Simulation summary

Formula, Space group, System, Theory, Result
orthorhombic NbZrTi₂As₂, Cmcm, -, PBEsol, density of electronic states g(E) within roughly 0.4 eV on either side of the Fermi level 0.695 states/eV per atom; Hill shear modulus 73.56 GPa; aggregate Young's modulus Y (VRH) 191.6 GPa; maximum zone-centre phonon frequency ω_max of the modelled cell 363.2 1/cm; Hill-averaged Poisson ratio 0.302; polycrystalline longitudinal elastic wave velocity v_l 6.003 km s⁻¹
orthorhombic Hf₃Zr₃Co₄Si₆, Amm2, -, r2SCAN, density of electronic states g(E) within roughly 0.4 eV on either side of the Fermi level 0.696 states/eV per atom
tetragonal ZrPd₂Si₂, I4/mmm, "V_Zr⁰ defect, 25-atom simulation cell", SCAN, density of electronic states g(E) within roughly 0.4 eV on either side of the Fermi level 0.534 states/eV per atom
Ca4Ni, R-3m, "Zn substituting for Ni, 1 in 7", LDA, density of electronic states g(E) within roughly 0.4 eV on either side of the Fermi level 0.783 states/eV per atom
IrCoNiAl3, P3m1, "Ag substituting for Ni, 1 in 6", PBEsol, density of electronic states g(E) within roughly 0.4 eV on either side of the Fermi level 0.579 states/eV per atom; max. atomic spin moment m_s 0.002 Bohr magnetons
monoclinic Zr₃Ta₅C₈, C2/m, -, rev-vdW-DF2, density of electronic states g(E) within roughly 0.4 eV on either side of the Fermi level 0.278 states/eV per atom
monoclinic TaCo₂Al₅, P2/m, -, PBEsol, density of electronic states g(E) within roughly 0.4 eV on either side of the Fermi level 0.612 states/eV per atom
AgSnBi, R-3m, "neutral Ag interstitial, 24-atom cell", PBEsol, density of electronic states g(E) within roughly 0.4 eV on either side of the Fermi level 0.346 states/eV per atom
MgGa, Cmcm, -, PBEsol, density of electronic states g(E) within roughly 0.4 eV on either side of the Fermi level 0.300 states/eV per atom
orthorhombic Rh₅Sn, Cmmm, "V_Rh⁰ defect (site 1 of 3), 36-atom simulation cell", PBEsol, density of electronic states g(E) within roughly 0.4 eV on either side of the Fermi level 1.234 states/eV per atom
hexagonal ZrPt₃Al₂, P6₃/mmc, -, LDA, density of electronic states g(E) within roughly 0.4 eV on either side of the Fermi level 0.408 states/eV per atom
TaMnRh6, P4/mmm, -, AM05, density of electronic states g(E) within roughly 0.4 eV on either side of the Fermi level 0.990 states/eV per atom; spin polarization ratio near the Fermi energy 23.21 %; max. atomic spin moment m_s 3.240 Bohr magnetons
tetragonal Ag₂GaGeTe₄, I-4, -, HSE06, density of electronic states g(E) within roughly 0.4 eV on either side of the Fermi level 0.303 states/eV per atom
rhombohedral SrMg₄AgZn₂, R-3m, -, r2SCAN-L, density of electronic states g(E) within roughly 0.4 eV on either side of the Fermi level 0.428 states/eV per atom
tetragonal MnIn, P4/mmm, -, HISS, density of electronic states g(E) within roughly 0.4 eV on either side of the Fermi level 0.283 states/eV per atom; spin polarization ratio near the Fermi energy 4.85 %; max. atomic spin moment m_s 4.587 Bohr magnetons
rhombohedral BaPt₂CuGa₄, R-3m, "V_Ba⁰ defect, 32-atom simulation cell", HSE06, density of electronic states g(E) within roughly 0.4 eV on either side of the Fermi level 0.303 states/eV per atom